r2SCAN run on cubic TaC (Fm-3m, #225), La diffusion via vacancies, on Ta's site, paired with a vacancy of Ta (remark: not checked against measurements) finished: solute-vacancy binding energy (positive if they attract) = -0.03 eV
RPBE on r2SCAN geometries run on cubic OsAl (Pm-3m, #221), In diffusion via vacancies, on Al's site, paired with a vacancy of Al (remark: not checked against measurements; in the lowest pair an atom of Os has filled the Al vacancy and left its own site empty) finished: solute-vacancy binding energy (positive if they attract) = 0.62 eV
RPBE on r2SCAN geometries run on cubic AuAl2 (Fm-3m, #225), Na diffusion via vacancies, on Al's site, paired with a vacancy of Al (remark: not checked against measurements) finished: solute-vacancy binding energy (positive if they attract) = 0.28 eV
PBEsol on r2SCAN geometries run on hexagonal HfB2 (P6/mmm, #191), W diffusion via vacancies, on Hf's site, paired with a vacancy of Hf (remark: not checked against measurements; may not be converged with the cell's size) finished: solute-vacancy binding energy (positive if they attract) = 0.65 eV